Computed values

## Cs2GeCl5Br [I4mm]
DD-RSH-CAM results
calculated band gap: 4.80 eV

## hexagonal W3Se2Te4 [P-6m2, no. 187], -1% biaxial strain in the (0001) plane
r2SCAN+rVV10 results
strain normal to the (0001) plane: 0.412 %

## tetragonal Co2NiIn [P4/mmm, no. 123]
MACE-MPA-0 (machine-learned potential) results
remark: doubtful: it relaxed to a cell whose proportions differ from the given one's by over 8%
volume: 13.2 Å³ per atom

## Sr2HgAsSb [Cmc21], +0.5% biaxial strain in the (001) plane
GW (G₀W₀@r2SCAN) results
calculated smallest direct gap: 0.422 eV